Simulation summary

Crystal; Space group; System; Method; Lowest optical phonon at the zone centre (negative if imaginary) [cm⁻¹]
Zr6NiGa2; P-62m; at 6 GPa; DFT (PBEsol); 108.8
GaAlO3; P21/m; -; MACE-MPA-0 (machine-learned potential); 104.7